DFT results

r²SCAN on HSE06 geometries run on c-boron nitride, B_N, charge +3, spin 1/2, about C1 symmetry, nucleus: B with 2 N at 1.58 to 1.70 Å and 3 B at 1.67 to 1.87 Å, part of the defect and with the most spin (remark: this charge is never the stable one) finished: boron-11 quadrupole coupling constant (QCC) = 2.22 MHz, spin density integrated over the atom's Voronoi cell = 0.316 electrons
HSE06 run on 4H-silicon carbide, B_C-Ga_Si associate, 4H polytype, charge -1, spin 1/2, on the hexagonal site of Si and the quasi-cubic site of C, about Cs symmetry, nucleus: B with 3 Si at 1.91 Å and 1 Ga at 2.12 Å, part of the defect and with the most spin finished: boron-11 quadrupole coupling constant (QCC) = 2.52 MHz, EFG asymmetry parameter η = 0.02, spin density integrated over the atom's Voronoi cell = 0.425 electrons, local s-channel spin population (PAW-sphere projection) = 0.013 electrons, p-orbital spin population in the atom's PAW sphere = 0.227 electrons
DD-PBE0 on HSE06 geometries run on wurtzite gallium nitride in P6_3mc, B_Ga-Cd_Ga associate, charge 0, spin 1/2, about C1 symmetry, nucleus: B with 4 N at 1.61 to 1.67 Å, part of the defect, 1.61 Å from the atom with the most spin (remark: the sign means little, as η is near 1) finished: boron-11 quadrupole coupling constant (QCC) = -0.19 MHz